Simulation summary

At the r²SCAN level, a Ga/CdS(10-10) Schottky junction shows a specific interface energy γi of 0.370 J/m².
According to r²SCAN, a NbC/BeTe(001) Schottky junction has a specific interface energy γi of 1.10 J/m².
According to r²SCAN, a LaSi/GaSb(001) Schottky junction has a specific interface energy γi of -0.424 J/m².
According to r²SCAN, a LaSi2/SiGe(110) Schottky junction has a specific interface energy γi of 0.869 J/m².
According to r²SCAN, a ZrSi2/CdS(0001) Schottky junction has a specific interface energy γi of -0.917 J/m².
At the r²SCAN level, ZrSi on Si(111), with segregated H shows a specific interface energy γi of 0.951 J/m².
At the r²SCAN level, a Pd2Si/AlGaSb2(110) Schottky junction shows a specific interface energy γi of 0.497 J/m².
At the r²SCAN level, a Lu3Si5/InAlAs2(001) Schottky junction shows a specific interface energy γi of 0.0659 J/m².